According to r2SCAN, La₅Ag₄Cd (P4/mmm) has a formation energy of -0.30 eV per atom.